formula, space group, theory, result
orthorhombic BeHgPO4, Pna2_1, r²SCAN, DOS at EF 0.037 per eV per atom
Na2CdGeS4, I-4, r²SCAN with spin–orbit coupling, SOC-corrected r2SCAN band gap 2.86 eV
orthorhombic V3O2F5, Immm, r²SCAN+U, elastic tensor component C11 111 GPa; elastic tensor component C12 17.1 GPa; elastic tensor component C13 21.2 GPa; elastic tensor component C22 148 GPa; elastic tensor component C23 59.9 GPa; elastic tensor component C33 71.1 GPa
trigonal Mn2CaK3Cl9, P-3m1, r²SCAN+U+rVV10 shifted to the HSE06 gap, threshold energy for direct absorption of 1 per micrometer 5.76 eV; computed E_onset − Eg 0.06 eV; threshold energy for direct absorption of 10 per micrometer 6.16 eV; 589 nm absorption coefficient due to k-conserving transitions 0.00 per μm; limiting efficiency of a 0.5-micrometre-thick solar cell based on the direct absorption spectrum 0.0 %
monoclinic Ga3PdCa2, Cm, r²SCAN, V/N 20.7 Å³/atom
monoclinic Np2MnTl2Se6, C2/m, r²SCAN+rVV10 shifted to the HSE06 gap, computed E_onset − Eg 0.11 eV; threshold energy for direct absorption of 10 per micrometer 2.11 eV; 589 nm absorption coefficient due to k-conserving transitions 9.8 per μm; limiting efficiency of a 0.5-micrometre-thick solar cell based on the direct absorption spectrum 26.5 %
Cd3O2, Cc, r²SCAN, occupation n_4d per Cd atom 9.9; Cd 4d-band center vs. VBM (occupied states) -8.02 eV; occupation n_2p per O atom 5.3; O 2p-band center vs. VBM (occupied states) -2.81 eV
triclinic Zr2PaNa3Se6, P-1, r²SCAN, mean energy of the filled selenium 4p states measured from the Fermi level -3.94 eV